First-principles data

ordered LaSi0.5Ge0.5 [P21/m] by HSE03 => density of states within about 0.4 eV of the Fermi level 0.666 states/eV per atom, energy of mixing from LaGe and LaSi in the Cmcm structure 7.551 meV/atom
Ta2VFe [P4/mmm], Zn_Fe, 1 in 8 by r2SCAN meta-GGA (remark: doubtful) => density of states within about 0.4 eV of the Fermi level 0.853 states/eV per atom, spin polarisation near the Fermi level 10.25 %, net spin moment of the cell 3.433 μB, largest spin moment on one atom 1.557 μB
Ca3Rh8In [R3m], Pd_Rh (site 2 of 4), 1 in 32 by BEEF-vdW => density of states within about 0.4 eV of the Fermi level 1.001 states/eV per atom
VSn2TaTe5Se3 [Pm] by rev-vdW-DF2 => density of states within about 0.4 eV of the Fermi level 0.530 states/eV per atom
MoIr7 [Fm-3m] by r2SCAN+rVV10 => density of states within about 0.4 eV of the Fermi level 0.737 states/eV per atom
Hf2PtGe2 [C2/m] by rev-vdW-DF2 => density of states within about 0.4 eV of the Fermi level 0.426 states/eV per atom
Sr2Ir3AgSn4 [P-4m2] by HISS => density of states within about 0.4 eV of the Fermi level 0.494 states/eV per atom
ZrPtGa [P63/mmc] by DFT (PBEsol) => density of states within about 0.4 eV of the Fermi level 0.574 states/eV per atom